Computed values

Crystal	Symmetry	Functional	Result
MgBeSe<sub>2</sub>	P3m1, #156	DFT (r2SCAN)	formation energy -1.10 eV per atom
CoAg<sub>2</sub>Cu<sub>3</sub>Sn<sub>6</sub>	P3m1, #156	rSCAN	density of states within about 0.4 eV of the Fermi level 0.408 states/eV per atom